Calculated properties

Formula  Symmetry  System  Functional  Result
BiInSe2Te  R3m  two-dimensional (2D) nanosheet, thickness of 2 layers  DFT-PBEsol  calculated band gap 0.55 eV
GaInO3  R32  neutral oxygen monovacancy (next to 2 Ga and 2 In), 40-atom supercell  DFT-PBEsol  average displacement of first-nearest-neighbor atoms away from the defect site -0.084 Å; maximum host-atom displacement 0.336 Å